According to transition-state theory with Eckart tunneling on ωB97M-V//ωB97X-D3(BJ), the gas-phase oxidative addition TaHCp2 + CH4 → TaH2(CH3)Cp2 (remark: this method missed its lab check on rates; needs a change of spin, so may be far slower; may be far slower at low pressure; strong spin-orbit coupling is left out) has a decadic logarithm of the infinite-pressure rate coefficient in cm³ s⁻¹ molecule⁻¹ for the singlet route at 100 °C of -19.1, a decadic logarithm of the infinite-pressure rate coefficient in cm³ s⁻¹ molecule⁻¹ for the singlet route at 200 °C of -18.0, a decadic logarithm of the infinite-pressure rate coefficient in cm³ s⁻¹ molecule⁻¹ for the singlet route at 300 °C of -17.2 and a decadic logarithm of the infinite-pressure rate coefficient in cm³ s⁻¹ molecule⁻¹ for the singlet route at 400 °C of -16.7.

According to transition-state theory with Eckart tunneling on PW6B95-D3(BJ)//ωB97X-D3(BJ), the gas-phase ligand exchange Cu(P(CH3)3)(acac) + SiH3N(CH3)2 → Cu(N(CH3)2)(P(CH3)3) + SiH3OC(CH3)(CHC(CH3)(O)) (acac: acetylacetonate) (remark: not checked against measurements; in ωB97M-V at 300 °C it's limited by the products' separation, so only an upper bound) has a log₁₀ of the second-order rate constant (cm³ molecule⁻¹ s⁻¹) in the infinite-pressure limit at 100 °C of -25.9, a log₁₀ of the second-order rate constant (cm³ molecule⁻¹ s⁻¹) in the infinite-pressure limit at 200 °C of -22.4, a log₁₀ of the second-order rate constant (cm³ molecule⁻¹ s⁻¹) in the infinite-pressure limit at 300 °C of -20.1 and a log₁₀ of the second-order rate constant (cm³ molecule⁻¹ s⁻¹) in the infinite-pressure limit at 400 °C of -18.9.

At the transition-state theory with Eckart tunneling on PW6B95-D3(BJ)//ωB97X-D3(BJ) level, Ru(CH₂CHCH₂)₂(cod)(g) + Al(CH₃)₃(g) → Ru(CH₂CHCH₂)(CH₃)(cod)(g) + Al(CH₂CHCH₂)(CH₃)₂(g) (cod: 1,5-cyclooctadiene) (remark: not checked against measurements; part of the path wasn't followed, so the barrier may be higher) shows a log₁₀ of the second-order rate constant (cm³ molecule⁻¹ s⁻¹) in the infinite-pressure limit at 100 °C of -30.0, a log₁₀ of the second-order rate constant (cm³ molecule⁻¹ s⁻¹) in the infinite-pressure limit at 200 °C of -27.1, a log₁₀ of the second-order rate constant (cm³ molecule⁻¹ s⁻¹) in the infinite-pressure limit at 300 °C of -25.1 and a log₁₀ of the second-order rate constant (cm³ molecule⁻¹ s⁻¹) in the infinite-pressure limit at 400 °C of -23.6.

According to transition-state theory with Eckart tunneling on ωB97M-V//ωB97X-D3(BJ), the homogeneous gas-phase protolytic reaction between MoCl₃F₃ and HCl producing MoCl₄F₂ and HF (remark: this method missed its lab check on rates) has a log₁₀ of the second-order rate constant (cm³ molecule⁻¹ s⁻¹) in the infinite-pressure limit at 100 °C of -24.9, a log₁₀ of the second-order rate constant (cm³ molecule⁻¹ s⁻¹) in the infinite-pressure limit at 200 °C of -22.6, a log₁₀ of the second-order rate constant (cm³ molecule⁻¹ s⁻¹) in the infinite-pressure limit at 300 °C of -21.0 and a log₁₀ of the second-order rate constant (cm³ molecule⁻¹ s⁻¹) in the infinite-pressure limit at 400 °C of -19.8.

At the transition-state theory with Eckart tunneling on PBE0-D3(BJ)//ωB97X-D3(BJ) level, the gas-phase formation of Si(CH₃)₄ and Al(CH₃)₂Br from SiBr(CH₃)₃ and Al(CH₃)₃ via ligand exchange (remark: not checked against measurements) shows a log₁₀ of the second-order rate constant (cm³ molecule⁻¹ s⁻¹) in the infinite-pressure limit at 100 °C of -27.9, a log₁₀ of the second-order rate constant (cm³ molecule⁻¹ s⁻¹) in the infinite-pressure limit at 200 °C of -25.2, a log₁₀ of the second-order rate constant (cm³ molecule⁻¹ s⁻¹) in the infinite-pressure limit at 300 °C of -23.5 and a log₁₀ of the second-order rate constant (cm³ molecule⁻¹ s⁻¹) in the infinite-pressure limit at 400 °C of -22.2.

According to transition-state theory with Eckart tunneling on r2SCAN-D4//ωB97X-D3(BJ), the homogeneous gas-phase protolytic reaction between WOCl₄ and HBr producing WOBrCl₃ and HCl (remark: the same calculation in ωB97M-V missed its lab check on rates) has a log₁₀ of the second-order rate constant (cm³ molecule⁻¹ s⁻¹) in the infinite-pressure limit at 100 °C of -18.0, a log₁₀ of the second-order rate constant (cm³ molecule⁻¹ s⁻¹) in the infinite-pressure limit at 200 °C of -17.0, a log₁₀ of the second-order rate constant (cm³ molecule⁻¹ s⁻¹) in the infinite-pressure limit at 300 °C of -16.3 and a log₁₀ of the second-order rate constant (cm³ molecule⁻¹ s⁻¹) in the infinite-pressure limit at 400 °C of -15.8.

At the transition-state theory with Eckart tunneling on PW6B95-D3(BJ)//ωB97X-D3(BJ) level, the gas-phase ligand exchange NiCl2 + GeH4 → NiHCl + GeH3Cl (remark: not checked against measurements) shows a log₁₀ of the second-order rate constant (cm³ molecule⁻¹ s⁻¹) in the infinite-pressure limit at 100 °C of -21.1, a log₁₀ of the second-order rate constant (cm³ molecule⁻¹ s⁻¹) in the infinite-pressure limit at 200 °C of -19.1, a log₁₀ of the second-order rate constant (cm³ molecule⁻¹ s⁻¹) in the infinite-pressure limit at 300 °C of -17.8 and a log₁₀ of the second-order rate constant (cm³ molecule⁻¹ s⁻¹) in the infinite-pressure limit at 400 °C of -16.8.

According to transition-state theory with Eckart tunneling on PW6B95-D3(BJ)//ωB97X-D3(BJ), the gas-phase protolysis Co(Me-amd)2 + N2H4 → Co(Me-amd)(NH2NH) + HMe-amd (HMe-amd: N,N'-dimethylacetamidine, Me-amd: N,N'-dimethylacetamidinate) (remark: the same calculation in ωB97M-V missed its lab check on rates; in ωB97M-V at 300 °C it's limited by the products' separation, so only an upper bound; a ground state's spin is unsure; overstated, as the saddle lies below the reactants) has a log₁₀ of the second-order rate constant (cm³ molecule⁻¹ s⁻¹) in the infinite-pressure limit at 100 °C of -18.1, a log₁₀ of the second-order rate constant (cm³ molecule⁻¹ s⁻¹) in the infinite-pressure limit at 200 °C of -15.7, a log₁₀ of the second-order rate constant (cm³ molecule⁻¹ s⁻¹) in the infinite-pressure limit at 300 °C of -14.2 and a log₁₀ of the second-order rate constant (cm³ molecule⁻¹ s⁻¹) in the infinite-pressure limit at 400 °C of -13.3.

At the transition-state theory with Eckart tunneling on r2SCAN-D4//ωB97X-D3(BJ) level, RhH(PF₃)₃ + SiH₂Cl₂ → RhH(SiH₂Cl)Cl(PF₃)₃ (gas phase, oxidative addition) (remark: the same calculation in ωB97M-V missed its lab check on rates; may be far slower at low pressure) shows a log₁₀ of the second-order rate constant (cm³ molecule⁻¹ s⁻¹) in the infinite-pressure limit at 100 °C of -19.0, a log₁₀ of the second-order rate constant (cm³ molecule⁻¹ s⁻¹) in the infinite-pressure limit at 200 °C of -18.4, a log₁₀ of the second-order rate constant (cm³ molecule⁻¹ s⁻¹) in the infinite-pressure limit at 300 °C of -18.0 and a log₁₀ of the second-order rate constant (cm³ molecule⁻¹ s⁻¹) in the infinite-pressure limit at 400 °C of -17.7.

At the transition-state theory with Eckart tunneling on PBE0-D3(BJ)//ωB97X-D3(BJ) level, the homogeneous gas-phase protolytic reaction between SiH₃N(CH₃)₂ and (CH₃)₂NNH₂ producing SiH₃NHN(CH₃)₂ and HN(CH₃)₂ (remark: the same calculation in ωB97M-V missed its lab check on rates) shows a log₁₀ of the second-order rate constant (cm³ molecule⁻¹ s⁻¹) in the infinite-pressure limit at 100 °C of -27.2, a log₁₀ of the second-order rate constant (cm³ molecule⁻¹ s⁻¹) in the infinite-pressure limit at 200 °C of -24.9, a log₁₀ of the second-order rate constant (cm³ molecule⁻¹ s⁻¹) in the infinite-pressure limit at 300 °C of -23.4 and a log₁₀ of the second-order rate constant (cm³ molecule⁻¹ s⁻¹) in the infinite-pressure limit at 400 °C of -22.2.

At the transition-state theory with Eckart tunneling on r2SCAN-D4//ωB97X-D3(BJ) level, the gas-phase protolysis Ga(CH3)3 + CH3CH2OH → Ga(CH3CH2O)(CH3)2 + CH4 (remark: the same calculation in ωB97M-V missed its lab check on rates) shows a log₁₀ of the second-order rate constant (cm³ molecule⁻¹ s⁻¹) in the infinite-pressure limit at 100 °C of -16.4, a log₁₀ of the second-order rate constant (cm³ molecule⁻¹ s⁻¹) in the infinite-pressure limit at 200 °C of -16.0, a log₁₀ of the second-order rate constant (cm³ molecule⁻¹ s⁻¹) in the infinite-pressure limit at 300 °C of -15.7 and a log₁₀ of the second-order rate constant (cm³ molecule⁻¹ s⁻¹) in the infinite-pressure limit at 400 °C of -15.5.

At the transition-state theory with Eckart tunneling on ωB97M-V//ωB97X-D3(BJ) level, the gas-phase silylation Mo(CH2CHCH2)Cp(CO)2 + SiH2Cl2 → Mo(SiHCl2)Cp(CO)2 + CH3CHCH2 (remark: not checked against measurements; part of the path wasn't followed, so the barrier may be higher) shows a log₁₀ of the second-order rate constant (cm³ molecule⁻¹ s⁻¹) in the infinite-pressure limit at 100 °C of -28.1, a log₁₀ of the second-order rate constant (cm³ molecule⁻¹ s⁻¹) in the infinite-pressure limit at 200 °C of -25.3, a log₁₀ of the second-order rate constant (cm³ molecule⁻¹ s⁻¹) in the infinite-pressure limit at 300 °C of -23.4 and a log₁₀ of the second-order rate constant (cm³ molecule⁻¹ s⁻¹) in the infinite-pressure limit at 400 °C of -22.1.

According to transition-state theory with Eckart tunneling on ωB97M-V//ωB97X-D3(BJ), the insertion channel of the gas-phase SiF₂ + YCl₃ reaction leading to Y(SiClF₂)Cl₂ (remark: this method missed its lab check on rates; overstated, as the saddle lies below the reactants; may be far slower at low pressure) has a log₁₀ of the second-order rate constant (cm³ molecule⁻¹ s⁻¹) in the infinite-pressure limit at 100 °C of -12.7, a log₁₀ of the second-order rate constant (cm³ molecule⁻¹ s⁻¹) in the infinite-pressure limit at 200 °C of -13.1, a log₁₀ of the second-order rate constant (cm³ molecule⁻¹ s⁻¹) in the infinite-pressure limit at 300 °C of -13.3 and a log₁₀ of the second-order rate constant (cm³ molecule⁻¹ s⁻¹) in the infinite-pressure limit at 400 °C of -13.4.

At the transition-state theory with Eckart tunneling on PBE0-D3(BJ)//ωB97X-D3(BJ) level, the gas-phase abstraction Ru(acac)3 + CH3 → Ru(CH3C(O)CHC(CH2)O)(acac)2 + CH4 (acac: acetylacetonate) (remark: not checked against measurements) shows a log₁₀ of the second-order rate constant (cm³ molecule⁻¹ s⁻¹) in the infinite-pressure limit at 100 °C of -16.0, a log₁₀ of the second-order rate constant (cm³ molecule⁻¹ s⁻¹) in the infinite-pressure limit at 200 °C of -15.6, a log₁₀ of the second-order rate constant (cm³ molecule⁻¹ s⁻¹) in the infinite-pressure limit at 300 °C of -15.2 and a log₁₀ of the second-order rate constant (cm³ molecule⁻¹ s⁻¹) in the infinite-pressure limit at 400 °C of -15.0.

At the transition-state theory with Eckart tunneling on ωB97M-V//ωB97X-D3(BJ) level, the homogeneous gas-phase protolytic reaction between AlCl₂F and HCl producing AlCl₃ and HF (remark: this method missed its lab check on rates; overstated, as the saddle lies below the reactants) shows a log₁₀ of the second-order rate constant (cm³ molecule⁻¹ s⁻¹) in the infinite-pressure limit at 100 °C of -13.4, a log₁₀ of the second-order rate constant (cm³ molecule⁻¹ s⁻¹) in the infinite-pressure limit at 200 °C of -12.7, a log₁₀ of the second-order rate constant (cm³ molecule⁻¹ s⁻¹) in the infinite-pressure limit at 300 °C of -12.4 and a log₁₀ of the second-order rate constant (cm³ molecule⁻¹ s⁻¹) in the infinite-pressure limit at 400 °C of -12.4.

At the transition-state theory with Eckart tunneling on PBE0-D3(BJ)//ωB97X-D3(BJ) level, the gas-phase ligand exchange via proton transfer RuF₅ + CH₃CH(CH₃)OH → Ru(CH₃CH(CH₃)O)F₄ + HF (remark: the same calculation in ωB97M-V missed its lab check on rates; in ωB97M-V at 300 °C it's limited by collisions, so only an upper bound; overstated, as the saddle lies below the reactants) shows a log₁₀ of the second-order rate constant (cm³ molecule⁻¹ s⁻¹) in the infinite-pressure limit at 100 °C of -9.5, a log₁₀ of the second-order rate constant (cm³ molecule⁻¹ s⁻¹) in the infinite-pressure limit at 200 °C of -9.4, a log₁₀ of the second-order rate constant (cm³ molecule⁻¹ s⁻¹) in the infinite-pressure limit at 300 °C of -9.4 and a log₁₀ of the second-order rate constant (cm³ molecule⁻¹ s⁻¹) in the infinite-pressure limit at 400 °C of -9.4.